{"compound": "LaF3", "space_group": "No. 59", "method": "r²SCAN", "electron mass parallel to the a-axis [m_0]": 4.9, "me* along b [m_0]": 7.3, "electron effective mass me* along the c direction [m_0]": 9.9}
{"compound": "Sr2TeSe", "space_group": "No. 160", "method": "r2SCAN+rVV10", "5s orbital population per Te atom (occupied states)": 1.8, "barycentre of the filled part of the Te 5s band referenced to the valence band edge Ev [eV]": -9.63, "5p orbital population per Te atom (occupied states)": 5.4, "barycentre of the filled part of the Te 5p band referenced to the valence band edge Ev [eV]": -1.18, "4p orbital population per Se atom (occupied states)": 5.4, "barycentre of the filled part of the Se 4p band referenced to the valence band edge Ev [eV]": -1.92}